PBEsol gives a sheet of InCr3O4Cl4 (-0.75% biaxial strain in its plane) a conduction-band effective mass of 0.97 mₑ.
PBEsol gives GeSi2 (#8) (under biaxial strain of +1.5% in the (001) plane) an energy difference ΔE with respect to the unstrained lattice of 4.604 meV atom⁻¹ and an avg. in-plane stress (+ = tension) of 2.330 GPa.
PBE+D3(BJ) gives WMoS2Te2 (P3m1) (-0.75% biaxial strain in the (0001) plane) an energy difference ΔE with respect to the unstrained lattice of 1.707 meV atom⁻¹ and an avg. in-plane stress (+ = tension) of -1.672 GPa.
PBE+D3(BJ) gives WNbS2Te2 (#156) ([1-100] axis strained uniaxially by -1%) a DOS within ~0.2 eV of EF of 0.655 states/eV per atom, an energy difference ΔE with respect to the unstrained lattice of 0.990 meV atom⁻¹ and a uniaxial stress (tension positive) of -1.474 GPa.
PET-OMat-S+D3(BJ) (machine-learned potential) predicts that Sc2YN3 (#164) has an elastic stiffness coefficient c44 of 145.5 GPa, a Poisson's ratio from the Hill-averaged bulk and shear moduli of 0.194, a polycrystalline longitudinal sound velocity of 8.692 km s⁻¹, a transverse sound velocity vt of the polycrystalline aggregate of 5.358 km s⁻¹ and a Debye temperature from elastic wave velocities of 763.4 K.
PBE predicts that Mn5Ta3B2 (#127) has a cell volume per atom of 11.8 Å³/atom.
PBEsol predicts that Sn8PdNi (#21) has a crystallographic density Dx of 8.089 g cm⁻³, a mean nearest-neighbour (NN) spacing of 2.705 angstrom, a lattice parameter a of 6.336 angstrom, a unit-cell edge length b of 11.41 angstrom, a unit-cell parameter c of 6.328 angstrom and a ⟨d⟩ from the Pd site to its 8 NNs of 2.788 angstrom.
PBEsol gives cubic HgF2 a crystallographic density Dx of 9.324 g cm⁻³, a mean nearest-neighbour (NN) spacing of 2.399 angstrom, a lattice parameter a of 5.539 angstrom and a ⟨d⟩ from the Hg site to its 6 NNs of 2.399 angstrom. Experimentally, it has a = 5.54 Å (fluorite type).